SnPtS2Se2 (C2/m); PBE+D3(BJ) (remark: doubtful: the gap is so narrow that the bands may be inverted); electron effective mass: 0.43 mₑ
HfZrO4 (Pc); DFT (PBEsol); theoretical width of the largest electronic gap close to EF: 3.780 eV; theoretical energy gap between occupied and unoccupied states: 3.780 eV
FeGa2Te4 (P-42m), neutral tellurium vacancy defect, supercell size: 28 atoms, reference: pure elements; DFT (PBEsol) (remark: not the ground state); formation energy: 2.3 eV
SnSiO4 (I-4), (1 0 0) surface plane, 13.1 Å thick; DFT (r2SCAN); theoretical band gap: 3.2 eV
alpha-GeTe (R3m), neutral germanium vacancy defect, supercell of 32 atoms, under tellurium-rich conditions; DFT (r2SCAN) (remark: doubtful: it includes the strain energy of another functional's geometry); formation energy: 0.6 eV
HfC (P6_3/mmc), (0001) surface plane, 9.3 Å thick; DFT (PBEsol) (remark: doubtful: it includes the strain energy of another functional's geometry); surface energy γ: 1.9 J m-2 [observed: HfC (phase not stated): mean surface energy = 1.825 J/m² (1773 K, multiphase equilibrium)]
W4As3Te2I3 (Pm), sheet, 1 layer; PBE+D3(BJ) (remark: doubtful); work function Φ: 4.5 eV
Mg2CdSnO4 (Pm), neutral O vacancy (next to 2 Cd, 1 Mg and 1 Sn), 32-atom cell, from the pure elements; rev-vdW-DF2; formation energy: 3.8 eV
Zr5AuSn3 (P6_3/mcm); PET-OMat-S (machine-learned potential); C44: 50.88 GPa; maximum zone-centre phonon frequency ω_max of the modelled cell: 222.2 1/cm; νH: 0.271; aggregate compressional wave velocity VP: 4.672 km/s; S-wave velocity of the polycrystalline material: 2.619 km/s; θD from elastic constants: 309.6 K
AuCuAl4 (I422), (100) surface, 9.2 Å film; DFT (PBE); work function Φ: 4.2 eV
BaHg (Pm-3m), neutral Hg interstitial, 32-atom cell; vdW-DF2; density of states within about 0.4 eV of the Fermi energy: 0.680 states/eV per atom
Na2CuInP2, (001) thin film, ≈7-Å-thick layer; r2SCAN+D3(BJ); theoretical smallest direct gap: 0.463 eV